According to r²SCAN, Hf1 O4 W1 in Pnc2 has a mean density of states in a window of roughly ±0.4 eV centred on EF of 0.565 states/eV per atom. According to rSCAN, Ge1 Si1 Ti2 in P-6m2 has an avg. Fermi velocity vF of 3.971 10⁵ m/s.